Ra2AsI [R-3m], (11-20) surface, 4.9 Å film by HSE -> calculated band gap Eg 1.53 eV
tetragonal NiFeCu2Zr8 [P422] by HISS -> calculated band gap Eg 0.00 eV
orthorhombic PbRb2O3(100) surface [Pnma], 9.1 Å thin film by HSE03 -> calculated band gap Eg 1.51 eV
Sc3GeS2, (001)-cut slab, approximately 11 Å thick, {110} in cubic notation by LDA -> calculated band gap Eg 0.00 eV
monoclinic ZrLi2Na2S3O [Cm] by HSE -> calculated band gap Eg 2.93 eV
InGa4PSb4 [R3m], (11-20) surface, 4.3 Å film by HSE -> calculated band gap Eg 1.74 eV
trigonal WHfN(11-20) surface [P3m1], 4.7 Å thin film by HSE12s+SOC -> calculated band gap Eg 0.00 eV
orthorhombic SnCuBaSb(100) surface [Cmcm], 11.8 Å thin film by HSE -> calculated band gap Eg 0.00 eV
Ba9In4 [I4/m], (101) surface, 16.2 Å film by HISS -> calculated band gap Eg 0.00 eV
monoclinic TiLu2MgO6(010) surface [P21/c], 11.1 Å thin film by HSE -> calculated band gap Eg 4.86 eV
tetragonal V2Ti2ZrN5(110) surface [I4/mmm], 6.4 Å thin film by GGA-PBEsol -> calculated band gap Eg 0.00 eV
PtSbSe [Pmn21], (010) surface, 20.7 Å film by GGA-PBEsol -> calculated band gap Eg 0.00 eV